crystal & symmetry & system & method & remark & result \\
\hline
hydroxylated monoclinic ZrO2(-111) surface (4.5 bridging OH/nm²) & - & surface Zr atom (bonded to 6 O, and to N of the adsorbate; 1.5 Å below the adsorbate-free surface's top heavy atom) beside the adsorbed product of the step O-Zr(C5H5)(NMe2)2* + H2O → O-Zr(C5H5)(NMe2)(OH)* + HNMe2 (earlier: ZrCp(NMe2)3 binds at O-H and loses NMe2 as HNMe2), at a coverage of 0.75/nm² & PBEsol ΔSCF on r2SCAN+rVV10 geometries & its lab check passed, but had no case like this; the product may have lower forms; less sure for a transition metal in a compound & core-level Zr 3d5/2 binding-energy shift (relative to the substrate's own line) -0.05 eV \\
low-density a-InGaZnO4 (ρ = 4.75 g/cm³) & - & In atom (bonded to 5 O; 2.74 Å from the defect) at interstitial H (charge -1; as a hydroxyl; nearest metals In at 2.7 Å, In at 2.8 Å, In at 2.8 Å, Ga at 2.8 Å and Ga at 2.9 Å) & r2SCAN meta-GGA & not checked against measurements; a learned potential made the glass; it may ionize in a larger cell; metals trap two of the electrons, and in HSE06 such forms are almost never as stable as charge +1; includes a lasting rearrangement of the glass; without the cell's charged background, about 0.2 eV higher per unit of positive charge; with the core hole its sign may differ & initial-state In 1s binding-energy shift (relative to its element's mean in the defect-free film) 0.69 eV; initial-state In 1s binding-energy shift (relative to the same atom without the defect) 0.44 eV \\
alpha-Al2O3 & R-3c & C on Al's site, charge +3, spin 1, about C1 symmetry, nucleus: Al with 6 O at 1.83 to 1.99 Å, 1.85 Å from the atom with the most spin & HSE06 hybrid DFT & - & net spin on the atom (in its Voronoi cell) -0.009 electrons; net s spin on the atom (in its PAW sphere) -0.003 electrons; net p spin on the atom (in its PAW sphere) -0.005 electrons; net d spin on the atom (in its PAW sphere) -0.001 electrons \\
dissociation of adsorbed HN(CH3)2 into adsorbed N(CH3)2 and H on the Al/Rh-terminated RhAl(110) surface & - & - & RPBE//rev-vdW-DF2 & - & activation barrier from the adsorbed reactant 1.10 eV; energy of the transition state relative to the gas-phase reactant 0.74 eV \\
zinc-blende Ge0.5Si0.5 & F-43m, #216 & interstitial tungsten (W_i), ordered approximant, 1×10²⁶ neutral defects/m³ & PBEsol (partly with r2SCAN force constants) + T-matrix and Boltzmann transport & the same calculation in r2SCAN missed its lab check; from a small supercell, whose images affect the defect strongly; the real, disordered material conducts heat much less well; the force constants are rough & lattice thermal conductivity at 300 K (with only the defect's force-constant change, as if it had no mass) 49.3 W/(m K) \\
a Si dangling bond (backed by two C and one N) near the interface of nitrided SiO2 on 4H-SiC(11-20) & - & 0.7 Å into the 4H-SiC from interface 2 & HISS & one site in one model; the same calculation in HSE06 failed its lab check & effective correlation energy U (charge 0) 1.57 eV \\
In–O bond cleavage in In(OH)F(H2O)-OIn(OH)2(H2O) (a cluster model of In2O3) by F⁻ in aqueous solution & - & microsolvated by 3 extra waters, 1 mol/L etchant, metal binds the entering ligand first & LC-ωPBE-D3(BJ)/SMD//B3LYP-D4 & this method missed its lab check; in ωB97M-V/SMD it lies below a neighboring minimum, so is no barrier from that side; includes the metal's uptake of water; the metal may hold too few waters; forms with a further bridge, which can be much lower, were left out & Gibbs energy of the second transition state relative to the separated reactants (In-O breaks, 25 °C) -9.4 kJ/mol \\
V_O near the a-SiO2/a-InGaZnO4 interface & - & 2.2 Å into the amorphous InGaZnO4 from interface 2, total charge +1, reaction: H in the O vacancy → the vacancy + H on a nearby anion & r2SCAN + harmonic transition-state theory & one path at one site in one model; only H's modes are counted; no tunnelling; not checked against measurements & kinetic isotope effect on the forward rate, hydrogen over deuterium (at 125 °C) 1.8; kinetic isotope effect on the forward rate, hydrogen over deuterium (at 400 °C) 1.6 \\
trigonal NbLiO3 & - & interstitial chlorine (Cl_i) & r2SCAN meta-GGA & the guest may have taken a host atom's site; this charge state isn't settled & Bader charge of the Cl atom (defect charge +5) 1.80 e \\
amorphous SiO2 with 4.1 OH per nm² & - & reaction OH* + Hhfac → hfac* + H2O (Hhfac = hexafluoroacetylacetone (enol)), 1.45 nm² cell, gas at 10 Pa & transition-state theory on ωB97M-V//r2SCAN+rVV10 & not checked against measurements; one patch of a glass that a learned potential made; the slab has a lower form & Arrhenius activation energy of desorption of the gaseous product (250 °C) 0.23 eV; log10 of the rate constant of desorption of the gaseous product in s⁻¹ (250 °C) 12.6 \\
the reaction SiF3I* → SiF2I* + F* on Si-terminated tetragonal MoSi2(112) & - & - & RPBE//rev-vdW-DF2 & not checked against measurements & reaction energy (each species adsorbed separately) -1.04 eV \\
amorphous In-Ga-Zn oxide (In:Ga:Zn = 4:1:1) & - & O atom (bonded to 4 In; 2.92 Å from the defect) at interstitial H (charge -1; as a hydroxyl; nearest metals In at 2.4 Å, Zn at 2.5 Å, In at 2.5 Å, In at 2.8 Å and In at 2.9 Å) & r2SCAN meta-GGA & such values missed their lab check; a learned potential made the glass; metals trap two of the electrons, and in HSE06 such forms are almost never as stable as charge +1; includes a lasting rearrangement of the glass & quadrupole coupling C_Q of ¹⁷O -2.38 MHz; field-gradient asymmetry η 0.63 \\
tetragonal HfO2 (P42/nmc) whose cation sites are 6.25% Gd and 3.12% Si and whose O sites are 1.56% vacant for charge compensation & - & zero stress, one Hf29Gd2SiO63 special quasirandom structure (SQS) & r2SCAN+rVV10 & the tetragonal cell is distorted, and is tetragonal only on average & mean Bader charge of Gd 2.22 e; mean Bader charge of Hf 2.73 e; mean Bader charge of Si 3.29 e; mean Bader charge of O -1.38 e \\
Co segregated to the Σ7 (21-30)[0001] symmetric tilt GB in hexagonal close-packed Ru & - & Ru-site substitution, solute areal density 3.28 nm⁻² & DFT (PBEsol) & the functionals differ on the solute's moment & magnetic moment of the Co solute 0.89 μB \\
wurtzite Al0.75Sc0.25N doped with Si (12.5% of cation sites), charge-compensated by cation vacancies (4.17% of cation sites) & - & 0 GPa, Al28Sc12Si6N48 quasirandom supercell, single configuration, one polar domain & DFT (PBEsol) & not checked against measurements & piezoelectric constant e33 2.40 C/m²; piezoelectric constant e31 -0.55 C/m²; piezoelectric constant e15 -0.25 C/m²; piezoelectric constant e31,f of a clamped film -1.76 C/m² \\
the reactant complex of the gas-phase reaction Ru(cyclo[CHCHCHCHN])(EtCp) + Si(NH2)4 → Ru(EtCp)(NH2) + Si(NH2)3(cyclo[NCHCHCHCH]) & - & singlet; second reactant: a molecular model of an amino group; surface modeled: silicon nitride & ωB97X-D3(BJ) & - & Ru-N distance (bond that the reaction breaks) 2.18 Å; Ru-N Mayer bond order (bond that the reaction breaks) 0.40; Si-N distance (bond that the reaction breaks) 1.72 Å; Si-N Mayer bond order (bond that the reaction breaks) 1.13; Ru-N distance (bond that the reaction forms) 4.10 Å; Ru-N Mayer bond order (bond that the reaction forms) 0.00 \\
gaseous Cr(PF3)2 & - & name: bis(trifluorophosphine)chromium & binary-encounter-Bethe (BEB) theory on Hartree-Fock orbitals with an ωB97M-V threshold & not checked against measurements; Hartree-Fock's electronic state may differ from DFT's & total electron-impact ionization cross section at 8 eV 0.223 Å²; total electron-impact ionization cross section at 10 eV 0.577 Å²; total electron-impact ionization cross section at 12 eV 0.950 Å²; total electron-impact ionization cross section at 15 eV 1.65 Å²; total electron-impact ionization cross section at 20 eV 3.10 Å²; total electron-impact ionization cross section at 30 eV 7.00 Å² \\
Σ65 (740)[001] symmetric tilt grain boundary in fcc Rh & - & - & RPBE & not checked against measurements & work of separation 3.10 J/m² \\
GaAs & F-43m & S on As's site at the Ga core of the 90° Shockley partial, Burgers vector 1/6⟨112⟩, line along ⟨110⟩, glide plane (111), core structure: glide set, with the double-period reconstruction, one defect per 16.0 Å of line & HSE06 on r2SCAN geometries & the same calculation in r2SCAN missed its lab check in Si; includes the potential of a charged line, which depends on the cell & binding energy to the dislocation (positive if they attract, charge +1) 0.61 eV \\
otherwise H-covered 4H-SiC(000-1) & - & reaction SiH2(g) → SiH2* (addition to dangling bonds; one Si atom bonds to the bare site) at a bare C atom, a neighbouring C bears H, 0.98 nm² cell & r2SCAN+rVV10 & not checked against measurements; a structure isn't fully relaxed & reaction energy (from the separated reactants to the product) -3.48 eV \\
Mo & Im-3m & S trapped at a vacancy, S next to 13 Mo & r2SCAN meta-GGA & - & Bader charge of S -1.03 e; Bader volume of S 16.2 Å³ \\
(110)-oriented silicon in which every top surface atom carries one H atom & - & etch step (*Si)(*SiH)SiCl2 + HCl(g) → (*SiH)SiCl3 + *SiH (HCl breaking the Si-Si back bond; once the site has reacted with 1 HCl), 1.25 nm² surface cell & transition-state theory on HSE06-D3(BJ)//r2SCAN+rVV10 with a ωB97M-V cluster correction & r2SCAN+rVV10 missed its lab check on barriers & log10 of the rate of crossing the barrier in s⁻¹ (from the gas at 1 Torr, per free site, 25 °C) -26.2; log10 of the rate of crossing the barrier in s⁻¹ (from the gas at 1 Torr, per free site, 250 °C) -13.7; log10 of the rate of crossing the barrier in s⁻¹ (from the gas at 1 Torr, per free site, 600 °C) -7.0; log10 of the rate constant of crossing the barrier in s⁻¹ (from the adsorbed state, 25 °C) -20.5; log10 of the rate constant of crossing the barrier in s⁻¹ (from the adsorbed state, 250 °C) -6.7 \\
a 5-atom Ru cluster on Pt(111) & - & unreacted with the surface & RPBE & the same calculation in r2SCAN+rVV10 missed its lab check & energy of the heaped or upright form less the flat-lying form 0.11 eV \\
adlayer of C2H4 on silicon-terminated RhSi (011) of MnP prototype (lattice constants b < a < c) & - & surface cell area 1.58 nm² & RPBE//rev-vdW-DF2 & not checked against measurements; the surface itself rearranges; at best metastable in rev-vdW-DF2; a forced packing, past saturation & mean adsorption energy per adsorbate (negative if bound) (6.9 per nm²) 0.68 eV \\
the gas-phase protolysis SiH2Cl2 + (CH3)2NNH2 → SiHCl2NHN(CH3)2 + H2 & - & - & transition-state theory with Eckart tunneling on CCSD(T)//ωB97X-D3(BJ) & the same calculation in ωB97M-V missed its lab check on rates & log10 of the rate constant in cm³ molecule⁻¹ s⁻¹ (100 °C, high-pressure limit) -35.3; log10 of the rate constant in cm³ molecule⁻¹ s⁻¹ (200 °C, high-pressure limit) -31.3; log10 of the rate constant in cm³ molecule⁻¹ s⁻¹ (300 °C, high-pressure limit) -28.6; log10 of the rate constant in cm³ molecule⁻¹ s⁻¹ (400 °C, high-pressure limit) -26.6 \\
gaseous MoSF2 & - & name: difluorosulfidomolybdenum & binary-encounter-Bethe (BEB) theory on Hartree-Fock orbitals with an ωB97M-V threshold & not checked against measurements; Hartree-Fock's electronic state may differ from DFT's & total electron-impact ionization cross section at 10 eV 0.0388 Å²; total electron-impact ionization cross section at 12 eV 0.213 Å²; total electron-impact ionization cross section at 15 eV 1.03 Å²; total electron-impact ionization cross section at 20 eV 2.72 Å²; total electron-impact ionization cross section at 30 eV 5.52 Å²; total electron-impact ionization cross section at 50 eV 7.99 Å² \\
amorphous MoO3 with 4.1 OH per nm² (a model of molybdenum's native oxide) & - & HfCl4 adsorbed on a full inhibitor layer of butanethiol (bound by BuSH + OH* → C4H9S* + H2O; 4.1 per nm²), less one molecule per cell,, 1.46 nm² cell & transition-state theory on r2SCAN+rVV10 & not checked against measurements; one patch of a glass that a learned potential made; with estimated vibrations & Arrhenius activation energy of molecular desorption (250 °C) 1.34 eV; log10 of the prefactor of molecular desorption in s⁻¹ (250 °C) 17.8; log10 of the rate constant of molecular desorption in s⁻¹ (150 °C) 1.8; log10 of the rate constant of molecular desorption in s⁻¹ (250 °C) 4.9; log10 of the rate constant of molecular desorption in s⁻¹ (350 °C) 7.0 \\
gaseous Cr(PF3) & - & name: (trifluorophosphine)chromium & binary-encounter-Bethe (BEB) theory on Hartree-Fock orbitals with an ωB97M-V threshold & not checked against measurements; Hartree-Fock's electronic state may differ from DFT's & peak total electron-impact ionization cross section 9.23 Å²; electron energy at the peak of the ionization cross section 92 eV \\
wurtzite InN & P63mc & H on N's site, with the pure elements as reservoirs & HSE06 hybrid DFT & an unsure finite-size correction; not checked against measurements & formation energy with Fermi level in mid gap -0.28 eV; most stable charge with Fermi level in mid gap 2 e; formation energy with Fermi level at valence band top (charge +2) -0.96 eV \\
Si2Cl6 adsorbate on the Si termination of TiSi(210) (axis convention b < c < a) & - & - & r2SCAN+rVV10//rev-vdW-DF2 & the same calculation in rev-vdW-DF2 missed its lab check & adsorption energy (negative if bound) -0.99 eV; formation energy (against HCl(g), SiH4(g) and H2(g)) -5.90 eV \\
gas-phase reaction ZnH → Zn + H & - & - & a collision-limit estimate on ωB97M-V//PBE0-D3(BJ) & not checked against measurements & log10 of an upper bound on the high-pressure rate constant in s⁻¹ (200 °C) 4.2; log10 of an upper bound on the high-pressure rate constant in s⁻¹ (300 °C) 6.0; log10 of an upper bound on the high-pressure rate constant in s⁻¹ (400 °C) 7.3 \\
homogeneous gas-phase protolytic reaction between SiHCl3 and N2H4 producing SiCl3NHNH2 and H2 & - & - & ωB97X-D3(BJ) & - & activation entropy at 298 K and 1 bar (from separated reactants, singlet path) -161.0 J/(mol K); zero-point contribution to the activation enthalpy (from separated reactants, singlet path) -8.1 kJ/mol \\